Calculated properties

| Crystal | Symmetry | System | Theory | V/N [Å³/atom] |
|---|---|---|---|---|
| Y4N | #15 | - | PBEsol | 26.8 |
| Zr8NiPtGa2 | #89 | - | PBEsol | 19.3 |
| Ni6MnBi | R-3m | 2 + 2 superlattice | PET-OMat-S (machine-learned potential) | 12.7 |
| Ba2PtCuBiSb | #187 | superlattice period 1 + 1 | PBEsol | 29.3 |
| ordered Ba0.5Ca0.5Si2 | #191 | superlattice period 2 + 2 | r2SCAN | 22.6 |
| SiGeS2Se2 | #12 | superlattice period 2 + 2 | r2SCAN+D3(BJ) | 26.8 |
| Ca2HfTiSb4 | #11 | superlattice period 2 + 2 | PET-OMat-S (machine-learned potential) | 27.4 |
| Mg2Zn2Cd2S4TeSe | #8 | superlattice period 1 + 1 | MACE-MPA-0 (machine-learned potential) | 25.3 |
| Li2Se2AsPS2 | #6 | superlattice period 1 + 1 | LDA | 18.4 |
| Sc2HfTiRu2Co2 | #99 | superlattice period 1 + 1 | r2SCAN | 15.6 |
| Hf6GeBi2 | #174 | - | PET-MAD-S 1.6 (machine-learned potential) | 22.0 |
| La2ZrTiSiGe | #17 | superlattice period 1 + 1 | MACE-MPA-0 (machine-learned potential) | 23.7 |
| MgCu2SnSe4 | #111 | - | LDA | 22.9 |
| FeCoNiPt | #25 | superlattice period 1 + 1 | PET-OMat-S (machine-learned potential) | 12.4 |
| CMo2 | #164 | - | PBEsol | 12.2 |
| Pb2Mg2Sn2Te3Se3 | Pm | 1 + 1 superlattice | PET-OMat-S (machine-learned potential) | 29.9 |